According to r2SCAN, trigonal Co2GaGe2 in #164 (remark: +1.65 eV on another face) has a r²SCAN adsorption energy difference ΔE_H − ΔE_CO of 1.32 eV.
According to r2SCAN, cubic Nb6RhAu in #200 (remark: +2.08 eV and +1.89 eV on other faces) has a r²SCAN adsorption energy difference ΔE_H − ΔE_CO of 2.14 eV.
According to r2SCAN, Sc5Au4Tl in P4/mmm (remark: +0.92 eV and +0.95 eV on other faces) has a r²SCAN adsorption energy difference ΔE_H − ΔE_CO of 2.98 eV.
At the r2SCAN level, orthorhombic La2Au in #62 (remark: +1.76 eV on another face) shows a r²SCAN adsorption energy difference ΔE_H − ΔE_CO of 1.96 eV.
According to r2SCAN, YNiCu in Pmma (remark: +1.50 eV on another face) has a r²SCAN adsorption energy difference ΔE_H − ΔE_CO of 1.13 eV.
According to r2SCAN, orthorhombic Ni2ZrGe in #62 (slab: large) (remark: +1.37 eV and +1.16 eV on other faces) has a r²SCAN adsorption energy difference ΔE_H − ΔE_CO of 1.42 eV.